First-principles data

1. Ge2Sn4SiC (Amm2), uniaxial strain ε = -1.6% along [100]: DFT-PBEsol density of electronic states g(E) within roughly 0.2 eV on either side of the Fermi level 0.196 states/eV per atom, strain energy Es 1.242 meV atom⁻¹, σ (uniaxial, tension positive) -1.100 GPa
2. Al4Pt3Co (R3), 4.5 GPa: DFT-r2SCAN (remark: without LO-TO splitting) highest optical phonon frequency at Γ 387 1/cm
3. GaAlBaSe4 (Ama2), +3% strain along the [001] axis, no transverse cell relaxation: DFT-PBEsol (remark: without LO-TO splitting) highest optical phonon frequency at Γ 373 1/cm
4. SrCa2O3 (P-3m1): PET-OMat-S (machine-learned potential) (remark: without LO-TO splitting) highest optical phonon frequency at Γ 475 1/cm